Simulation summary

GGA-PBE run on ordered PbHgSe0.5Te1.5 [Cm, No. 8] finished: shortest distance from Hg to its first shell of neighbours = 2.713 Å, longest distance from Hg to its first shell of neighbours = 2.921 Å
GGA-PBEsol run on ordered Cd0.2Hg0.2Zn0.6Te [Cm, No. 8] finished: shortest distance from Hg to its first shell of neighbours = 2.802 Å, longest distance from Hg to its first shell of neighbours = 2.810 Å